Calculated properties

Within r²SCAN+rVV10, NpTe₂Br₂ [No. 12] is found to have a formation energy per atom of -1.19 eV/atom.
Within r²SCAN+U, MgNiPdO₄ [No. 74] is found to have a formation energy per atom of -1.49 eV/atom.